Formula & Space group & System & Functional & Remark & Result & lab value \\
\hline
FeB-type YPt & - & ε_[001] = -1.2%, uniaxial & PBEsol & - & N(E) within ~0.2 eV of E$_{F}$ 0.564 states/eV per atom; E$_{strain}$ 1.106 meV/atom; stress along the uniaxial loading direction (positive for tension) -1.240 GPa & - \\
In$_{5}$GaAlN$_{7}$ & #160 & (0001) in-plane biaxial strain of +1.2% & PBE & - & unit-cell parameter a 3.493 angstrom; c lattice constant 59.24 angstrom; density 6.119 g/cc; mean nearest-neighbor separation 2.081 angstrom; shortest Al nearest-neighbour distance 1.878 angstrom; largest Al–ligand distance in the first coordination shell 2.082 angstrom & - \\
Mn$_{5}$Si$_{3}$ & #193 & (0001) in-plane biaxial strain of -1.5% & PBEsol & - & N(E) within ~0.4 eV of E$_{F}$ 1.165 states/eV per atom; E$_{strain}$ 8.851 meV/atom; mean biaxial stress (tension positive) -8.254 GPa & - \\
ZrPtSe$_{4}$ & #13 & (100) in-plane biaxial strain of +0.5% & PBE+D3(BJ) & - & atomic volume 22.6 A^3/atom & - \\
LaNiLi & #189 & ε_[0001] = -1.2%, uniaxial & r2SCAN & - & N(E) within ~0.2 eV of E$_{F}$ 0.587 states/eV per atom & - \\
simple cubic tin & - & - & PBE & - & incompressibility 47 GPa & Sn (β, I41/amd): bulk modulus 58 GPa \\
ZrGa2-type TiAl$_{2}$ & - & (001) in-plane biaxial strain of -3.6%, no out-of-plane cell relaxation & PBE & without LO-TO splitting & top zone-centre optical mode 389 cm-1 & - \\
HfZrTi2O8 & Pmm2 & at 2.5 GPa & PBEsol & - & largest Hf–ligand distance in the first coordination shell 2.011 angstrom; (V − V$_{0}$)/V$_{0}$ -1.346 % & - \\
SnGe$_{2}$SiO$_{8}$ & #59 & - & r2SCAN & - & direction-averaged hole mass m$_{h}$ (harmonic mean) 1.356 m0; E − E(Imm2 ordering) -2.735 meV/atom & - \\
Zr$_{3}$NbC$_{4}$ & #166 & - & r2SCAN & - & unit-cell parameter a 3.287 angstrom; c lattice constant 32.26 angstrom; density 6.844 g/cc; mean nearest-neighbor separation 2.312 angstrom; shortest C nearest-neighbour distance 2.275 angstrom; largest C–ligand distance in the first coordination shell 2.354 angstrom & - \\
La$_{4}$TeS$_{3}$O$_{4}$ & #8 & (100) in-plane biaxial strain of +1% & PBE & - & calculated E$_{g}$ 0.79 eV & - \\
TiHf & Pmm2 & +2% uniaxial strain along [100] & PBEsol & - & atomic volume 19.3 A^3/atom & - \\